W₂Nb (Fd3̄m), yttrium on the niobium site, 1 in 8 | DFT-PBEsol | energy of substitution: -0.09 eV
GaCu₄Pd₇ (P3̄m1), platinum on the palladium site (next to 6 Cu and 8 Pd), 1 in 21 | r2SCAN+SOC (remark: doubtful: it includes the strain energy of another functional's geometry) | energy of substitution: 0.02 eV
HgSn₂Pb₃Te₆ (Pm), arsenic on the tellurium site (next to 5 Pb and 1 Sn), 1 in 12 | DFT-r2SCAN (remark: doubtful: the cells may differ in a second way, such as a distortion that only some of them made, so their differences needn't come from the stated change) | energy of substitution: 0.99 eV
MgNi4O8 (R-3m), P substituting for O (3-fold site), 1 in 16 | optPBE-vdW (remark: not the ground state; doubtful: it includes the strain energy of another functional's geometry) | energy of substitution: 2.16 eV